formula; symmetry; system; method; result
Ti3N; R-3c; (0001) surface, ending in half a plane of N over 3 Ti; DFT-r2SCAN; perpendicular relaxation of the outermost nitrogen atoms away from the slab's central plane -0.28 Å
(102) BeCd3Te4 surface; I-42m, tetragonal; Te termination above Cd3BeTe2; r2SCAN+rVV10; perpendicular relaxation of the outermost tellurium atoms away from the slab's central plane 0.20 Å
(100) La5Si4 surface; P41212, tetragonal; Si termination above La, La and 2 La; DFT-r2SCAN; perpendicular relaxation of the outermost silicon atoms away from the slab's central plane -0.41 Å
(001) SrSb2 surface; P21/m, monoclinic; Sb termination above Sr; r2SCAN+rVV10; perpendicular relaxation of the outermost antimony atoms away from the slab's central plane -0.44 Å
(105) Ni4ZnO5 surface; Immm, orthorhombic; Ni4ZnO5 termination above Ni4ZnO5; r2SCAN+U; "perpendicular relaxation of the outermost oxygen atoms away from the slab's central plane -0.01 Å; perpendicular relaxation of the outermost nickel atoms away from the slab's central plane -0.04 Å; perpendicular relaxation of the outermost zinc atoms away from the slab's central plane -0.01 Å"
(01-12) lithium hexafluorobismuthate surface; R-3, rhombohedral; a half layer of F termination above 2 F and LiBi; DFT-r2SCAN; perpendicular relaxation of the outermost fluorine atoms away from the slab's central plane 0.07 Å
(010) CdDyCsTe3 surface; Cmcm, orthorhombic; a half layer of Cs termination above 2 Te; r2SCAN+rVV10; perpendicular relaxation of the outermost cesium atoms away from the slab's central plane -0.34 Å
(114) Mn3Sr2As2O2 surface; I4/mmm, tetragonal; a half layer of Mn termination above SrAs; DFT-r2SCAN; perpendicular relaxation of the outermost manganese atoms away from the slab's central plane -0.25 Å
(100) Bi2GeS4 surface; Pnma, orthorhombic; S termination above Ge; r2SCAN+rVV10; perpendicular relaxation of the outermost sulfur atoms away from the slab's central plane 0.10 Å
KGdGeS4; P21; (001) surface, ending in K over S; r2SCAN+rVV10; perpendicular relaxation of the outermost potassium atoms away from the slab's central plane -0.20 Å
AuCrTe4; P2/m; (001) surface, ending in half a plane of Te over half a plane of Au, half a plane of Te and Te; r2SCAN+rVV10; perpendicular relaxation of the outermost tellurium atoms away from the slab's central plane 0.08 Å
MgAu2F8; P21/c; (001) surface, ending in F over F and Au; DFT-r2SCAN; perpendicular relaxation of the outermost fluorine atoms away from the slab's central plane -0.82 Å
(101) yavapaiite-type BaHfP2O8 surface; -; O termination above O and 2 O; DFT-r2SCAN; perpendicular relaxation of the outermost oxygen atoms away from the slab's central plane -0.30 Å
(010) Zr3Sr5F22 surface; P21212, orthorhombic; F (out of 4 F) termination above SrZrF, 3 F (out of 4 F), 5 F, F, Sr3Zr, F, 5 F, 4 F, SrZrF, SrZrF, 4 F and 5 F; DFT-r2SCAN; perpendicular relaxation of the outermost fluorine atoms away from the slab's central plane 0.40 Å
Ba; Im-3m; (211) surface, ending in Ba over Ba; DFT-r2SCAN; perpendicular relaxation of the outermost barium atoms away from the slab's central plane -0.13 Å
(010) Ir2La6O surface; P21/c, monoclinic; La termination above La and Ir; DFT-r2SCAN; perpendicular relaxation of the outermost lanthanum atoms away from the slab's central plane -0.21 Å
(103) Mg2BaP2 surface; I4/mmm, tetragonal; Mg termination above P; DFT-r2SCAN; perpendicular relaxation of the outermost magnesium atoms away from the slab's central plane -0.03 Å
(0001) Ta3NiS6 surface; P6322, hexagonal; a half layer of Ni termination above 3 S; DFT-r2SCAN; perpendicular relaxation of the outermost nickel atoms away from the slab's central plane -0.48 Å
ZrRhSi; Pnma; (001) surface, ending in Rh over Si; DFT-r2SCAN; perpendicular relaxation of the outermost rhodium atoms away from the slab's central plane -0.28 Å
(001) NiYb surface; Pnma, orthorhombic; NiYb termination above NiYb; DFT-r2SCAN; "perpendicular relaxation of the outermost ytterbium atoms away from the slab's central plane -0.05 Å; perpendicular relaxation of the outermost nickel atoms away from the slab's central plane -0.34 Å"
(10-1) ordered Zr0.5Ti0.5O2 surface; P2/c, monoclinic; O termination above ZrTiO2; DFT-r2SCAN; perpendicular relaxation of the outermost oxygen atoms away from the slab's central plane 0.18 Å
(11-20) SrGeWO6 surface; P312, trigonal; a half layer of O termination above a half layer of O and O; DFT-r2SCAN; perpendicular relaxation of the outermost oxygen atoms away from the slab's central plane -0.34 Å
(001) Sn2Co3 surface; Pnma, orthorhombic; Sn termination above 3 Co; DFT-r2SCAN; perpendicular relaxation of the outermost tin atoms away from the slab's central plane 0.13 Å
(01-1) β-BaV2P4O14 surface; -; O (out of VO) termination above V (out of VO) and O; r2SCAN+U; perpendicular relaxation of the outermost oxygen atoms away from the slab's central plane 0.00 Å
(10-10) AlY4N3 surface; P63/mmc, hexagonal; Y2AlN2 termination above Y4N2; DFT-r2SCAN; "perpendicular relaxation of the outermost yttrium atoms away from the slab's central plane -0.16 Å; perpendicular relaxation of the outermost aluminum atoms away from the slab's central plane -1.84 Å; perpendicular relaxation of the outermost nitrogen atoms away from the slab's central plane -0.48 Å"
Ca5Au2; C2/c; (110) surface, ending in Ca over Au; DFT-r2SCAN; perpendicular relaxation of the outermost calcium atoms away from the slab's central plane -0.33 Å
Ru2VGa; Fm-3m; (100) surface, ending in half a plane of Ru over VGa; DFT-r2SCAN; perpendicular relaxation of the outermost ruthenium atoms away from the slab's central plane -0.25 Å
ScGe; Cmcm; (001) surface, ending in ScGe over ScGe; DFT-r2SCAN; "perpendicular relaxation of the outermost scandium atoms away from the slab's central plane -0.03 Å; perpendicular relaxation of the outermost germanium atoms away from the slab's central plane 0.17 Å"
(201) InCu2Tb2 surface; P4/mbm, tetragonal; Cu termination above Tb; DFT-r2SCAN; perpendicular relaxation of the outermost copper atoms away from the slab's central plane -0.23 Å
(101) NiMg4O5 surface; C2/m, monoclinic; NiMg4O5 termination above NiMg4O5; r2SCAN+U; "perpendicular relaxation of the outermost magnesium atoms away from the slab's central plane -0.02 Å; perpendicular relaxation of the outermost oxygen atoms away from the slab's central plane 0.02 Å; perpendicular relaxation of the outermost nickel atoms away from the slab's central plane -0.04 Å"
(112) PtNi3 surface; I4/mmm, tetragonal; PtNi3 termination above PtNi3; DFT-r2SCAN; "perpendicular relaxation of the outermost nickel atoms away from the slab's central plane -0.02 Å; perpendicular relaxation of the outermost platinum atoms away from the slab's central plane 0.00 Å"
(001) caesium tellurate surface; Pnma, orthorhombic; Cs termination above 2 O; DFT-r2SCAN; perpendicular relaxation of the outermost cesium atoms away from the slab's central plane -0.13 Å